Compound	Symmetry	Functional	Bulk modulus [GPa]
InAu4Cu4	I4/m	DFT-r2SCAN	127
Zr7As2P2	Imm2	DFT-r2SCAN	138
Ti3VRh2	Cmmm	DFT-r2SCAN	181
Pt2W	Cmcm	DFT-r2SCAN	314
Mn4ZnF10	R-3m	r2SCAN+U	119
Al2Au2Tb	P4/nmm	DFT-r2SCAN	114
RhCoLaAs2	P4/nmm	DFT-r2SCAN	143
C8H11FeO5	P21/m	r2SCAN+rVV10	26